Q: What does rev-vdW-DF2 give for CH<sub>3</sub>O adsorbed on Ni/Si-terminated NiSi(111) (surface cell area 1.16 nm²) (remark: the surface itself rearranges; may be far too high, as forms that rebuild the surface were set aside)?
A: The work function (11.2 per nm²) is 2.89 eV and the mean Bader charge per adsorbate (11.2 per nm²) is -0.81 e.

Task: estimate the r²SCAN result for H<sub>i</sub> in ZB InP (charge +1, C3v symmetry, local vibrational mode: the highest of 4 found about its light atoms, mainly a stretch of P-H) (remark: further local modes may be missing).
Answer: share of the mode's kinetic energy (on the defect's H) 0.97, share of the mode's kinetic energy (on a P 1.42 Å from the defect's H) 0.03 and angle of the motion from a ⟨111⟩ direction (for the defect's H) 0 degrees

Task: estimate the r²SCAN on r²SCAN+rVV10 geometries result for an O atom (in C5MoO5; bonded to C; one of 2 alike) of the adsorbed product of the step Mo(CO)6 → Mo(CO)5* + CO* on clean Mo(110) (adsorption density 0.89 nm⁻²) (remark: the product may have lower forms).
Answer: Bader charge of O (ground state) -1.14 e, Bader charge of O (with the core hole, counting its charge) -0.73 e, adsorbate's gain of Bader electrons with the core hole (which overstates the charge transfer) 0.92 and range of the initial-state O 1s shifts over the like atoms (highest less lowest) 0.10 eV

Task: estimate the r²SCAN result for 4H-SiC:N (P63mc, [N] = 1.3×10²¹ cm⁻³, 2.78% of C sites) (neutral impurity under periodic boundary conditions, hexagonal-layer site surrounded by 4 Si, site-symmetry group 3m, cell held at the undoped r2SCAN lattice, without spin-orbit coupling) (remark: the same calculation in HSE06 missed its lab check; another form is close in energy, and other methods may prefer it).
Answer: calculated change in the band gap (undoped host with as many electrons in jellium) -0.012 eV, optical effective mass (undoped host with as many electrons in jellium) 0.443 m_e and unscreened plasma energy (undoped host with as many electrons in jellium) 2.05 eV

Task: estimate the LC-ωPBE-D3(BJ)/SMD//B3LYP-D4 with no outer waters result for the reaction [Hf(C<sub>3</sub>H<sub>2</sub>O<sub>4</sub>)(OH)<sub>2</sub>(H<sub>2</sub>O)<sub>3</sub>] + C<sub>3</sub>H<sub>4</sub>O<sub>4</sub> ⇌ [Hf(C<sub>3</sub>H<sub>2</sub>O<sub>4</sub>)<sub>2</sub>(H<sub>2</sub>O)<sub>3</sub>] + 2 H<sub>2</sub>O in aqueous solution (ligand, in any protonation state: malonate) (remark: not checked against measurements, and ωB97M-V/SMD's mean absolute error on binding constants is 8.1 log units).
Answer: log10 of the equilibrium constant at 25 °C 8.1

Q: What does HSE06 on r²SCAN geometries give for an O atom (bonded to 4 Zn; 2.65 Å from the defect) at interstitial H (charge +1; as a hydroxyl; nearest metals Zn at 2.3 Å, Zn at 2.4 Å, Zn at 2.4 Å, Zn at 2.6 Å and Zn at 2.6 Å) in amorphous In-Zn mixed oxide with a molar In-to-Zn ratio of 1:3 (remark: such values missed their lab check; a learned potential made the glass)?
A: The quadrupole coupling C_Q of ¹⁷O is 3.97 MHz.

Q: What does r²SCAN ΔSCF on r²SCAN+rVV10 geometries give for an As atom (bonded to 3 H, and to Ir of the surface) of intact adsorbed AsH3 on (2×2) phase of fcc-site O on Ir(111) at 1/4 ML coverage (adsorption density 0.98 nm⁻²) (remark: its lab check passed, but had no case like this; its calibration, in a metal, may not carry over)?
A: The core-level As 3d5/2 binding energy (from the Fermi level, calibrated to one measured line) is 42.49 eV.

Q: What does r²SCAN+rVV10 give for a free-standing (011) film of 8 cation layers cut from polar orthorhombic (Pca21) ZrO2 (polar axis c, with 5 H2O taken up on each face per 38 Å² cell) (remark: not checked against measurements)?
A: The spacing between cation layers 1 and 2 (counted from the polarization's positive face) is 1.638 Å, the spacing between cation layers 2 and 3 (counted from the polarization's positive face) is 1.860 Å, the spacing between cation layers 3 and 4 (counted from the polarization's positive face) is 1.795 Å, the spacing between cation layers 4 and 5 (counted from the polarization's positive face) is 1.821 Å, the spacing between cation layers 5 and 6 (counted from the polarization's positive face) is 1.802 Å and the spacing between cation layers 6 and 7 (counted from the polarization's positive face) is 1.779 Å.

Task: estimate the r²SCAN+rVV10 result for the etch step *Ti + *NH2 + HBr(g) → *Ti-Br + NH3(g) (HBr turning NH2 into NH3; once the site has reacted with 2 HBr) on bare TiN(100) (1.16 nm² cell).
Answer: Ti-Br distance at the transition state (a bond that the reaction forms) 2.80 Å, N-H distance at the transition state (a bond that the reaction forms) 1.82 Å, Br-H distance at the transition state (a bond that the reaction breaks) 1.50 Å, N-Ti distance at the transition state (a bond that the reaction breaks, shorter of two) 2.22 Å, N-Ti distance at the transition state (a bond that the reaction breaks, longer of two) 2.24 Å and lower bound on the transition state's imaginary frequency 173 cm-1

Q: What does r²SCAN+rVV10 give for one F atom on unsupported pristine monolayer WS<sub>2</sub> in the 1H phase (where the atom lands)?
A: The harmonic wavenumber of the guest with the sheet held still (highest mode) is 278 cm-1.

Q: What does ωB97M-V//PBE0-D3(BJ) give for the gas-phase reaction PMe2(OSiMe3) → PMe2 + OSiMe3 (remark: not checked against measurements)?
A: The bond dissociation enthalpy at 298 K is 421.2 kJ/mol, the Gibbs energy of reaction at 298 K and 1 bar is 366 kJ/mol, the Gibbs energy of reaction at 500 K and 1 bar is 326 kJ/mol and the Gibbs energy of reaction at 700 K and 1 bar is 287 kJ/mol.

Task: estimate the r²SCAN + a Boltzmann size-effect model result for Ta<sub>2</sub>Be in I4/mcm ((111) surface orientation, [10-1] transport direction, no grain boundaries, purely diffuse surface scattering) (remark: not checked against measurements; its bulk resistivity comes from a calculation that missed its lab check).
Answer: square-wire resistivity at 295 K (5 nm wide) 54.0 μΩ cm, square-wire resistivity at 295 K (10 nm wide) 41.9 μΩ cm and square-wire resistivity at 295 K (20 nm wide) 36.0 μΩ cm

Task: estimate the rev-vdW-DF2 result for an ordered monolayer of the alcohol C8H18O (R-OH → RO* + ½ H2, R = octyl) on clean Cu(111) (Γ = 5.21 molecules nm⁻², 2/cell) (remark: this kind of calculation missed its lab check).
Answer: monolayer thickness (from the uncoated surface's top atom to the molecules', not counting H) 10.7 Å

Task: estimate the a collision-limit estimate on ωB97M(2)//PBE0-D3(BJ) result for the gas-phase reaction [AlMeCl2]2 → 2 AlMeCl2 (remark: not checked against measurements).
Answer: log10 of an upper bound on the high-pressure rate constant in s⁻¹ (200 °C) 4.8, log10 of an upper bound on the high-pressure rate constant in s⁻¹ (300 °C) 7.2 and log10 of an upper bound on the high-pressure rate constant in s⁻¹ (400 °C) 8.8

Q: What does r²SCAN+rVV10 give for the band of the O-H stretch of OH bonded to three In (one mode per cell) at the reacting site after the step O-H* + MoO2Cl2 → O-MoO2Cl* + HCl on bixbyite In<sub>2</sub>O<sub>3</sub>(111) hydroxylated to 3.4 bridging OH groups per nm² (cell area 1.8 nm²) (remark: the product may have lower forms)?
A: The mean length of the stretching bonds is 0.963 Å and the Cartesian force constant between the bond's two atoms (along the bond) is 49.6 eV/Å².

Q: What does rev-vdW-DF2//r²SCAN+rVV10 give for the reaction O-H* + RuCp2 → O-Ru(C5H5)* + CpH (RuCp2 = bis(cyclopentadienyl)ruthenium) on amorphous Al<sub>2</sub>O<sub>3</sub> film surface with an areal OH density of 7.2/nm² (1.11 nm² supercell) (remark: r2SCAN+rVV10 missed its lab check on barriers; one patch of a glass that a learned potential made; the slab has a lower form)?
A: The activation barrier (from the adsorbed state) is 2.02 eV and the transition-state energy (relative to the separated reactants) is 1.24 eV.

Task: estimate the rev-vdW-DF2 result for CH3CHCHN(CH3)CH3 adsorbed on Al-terminated θ-CuAl2(001).
Answer: shortest bond from adsorbate C to surface Al 2.02 Å, shortest bond from adsorbate N to surface Al 2.08 Å, longest C-C bond length within the adsorbate 1.54 Å and longest C-N bond length within the adsorbate 1.53 Å

Q: What does r²SCAN give for phosphorus-doped germanium (Fd-3m) with a substitutional dopant concentration of 6.8×10²⁰ cm⁻³ (1.56 at.%) (periodically repeated neutral dopants, lattice constants fixed at the undoped r2SCAN values, no SOC, L-point conduction band edge) (remark: the same calculation in HSE06 missed its lab check; the sampled k-points may miss some valleys)?
A: The Fermi level above the valence band edge is 0.803 eV, the rise of the absorption edge is 0.449 eV, the optical effective mass of the electrons is 0.175 m_e and the unscreened plasma energy is 2.32 eV.

Task: estimate the r²SCAN ΔSCF result for an O atom (neighbours Zn at 1.92 Å (which has 4 O), Zn at 1.97 Å (4 O), Zn at 2.06 Å (5 O), In at 2.14 Å (5 O)) in non-crystalline In–Ga–Zn oxide with [In]:[Ga]:[Zn] = 3:1:2 (quenched sample no. 3, free of defects) (remark: not checked against measurements; a learned potential made the glass).
Answer: core-level O 1s binding-energy shift (relative to its element's mean in the defect-free film) -0.36 eV

Task: estimate the GGA-PBEsol result for cluster of 3 W atoms on freestanding single-layer MoS<sub>2</sub> with one S vacancy per 16 top-layer S sites (most stable cluster geometry obtained, surface reaction not included) (remark: the same calculation in r2SCAN+rVV10 missed its lab check; each separated part has a vacancy of its own; rests on an intact structure that is metastable against reacting with the surface; the flat form isn't level).
Answer: binding energy per atom against isolated adatoms (positive if bound) 0.52 eV and energy to detach one atom as an isolated adatom 0.87 eV

Task: estimate the HSE06 on r²SCAN geometries result for an O atom (bonded to 3 In and 1 Ga; 3.62 Å from the defect) at an O vacancy (charge +2; the missing O was bonded to 2 In and 2 Zn; nearest metals Zn at 2.2 Å, Zn at 2.4 Å, In at 2.5 Å, In at 2.7 Å and Ga at 2.9 Å) in amorphous In-Ga-Zn oxide (In:Ga:Zn = 2:1:1) (remark: such values missed their lab check; a learned potential made the glass; includes a lasting rearrangement of the glass; the sign means little, as η is near 1).
Answer: quadrupole coupling C_Q of ¹⁷O -1.97 MHz

Q: What does ωB97M-V//ωB97X-D3(BJ) give for the gas-phase dissociative electron attachment e⁻ + Mo(EtCp) → Mo⁻ + EtCp (remark: not checked against measurements)?
A: The thermochemical threshold energy at 0 K is 1.64 eV.

Q: What does PBEsol + Landauer transport give for the Σ75 (7-51)[11-2] symmetric tilt grain boundary in fcc Al (remark: the same calculation in r2SCAN missed its lab check)?
A: The specific resistance is 0.318 fΩ m², the mean electron reflection probability is 31.8 % and the Landauer conductance per area is 1.000 ×10¹⁵ S/m².

Task: estimate the GGA-PBEsol result for magnesium-doped ZnO, hexagonal BN-like polymorph with planarity enforced, 25% cation-site doping (zero pressure, one Zn<sub>36</sub>Mg<sub>12</sub>O<sub>48</sub> SQS) (remark: not checked against measurements).
Answer: energy relative to the wurtzite phase 73.1 meV per formula unit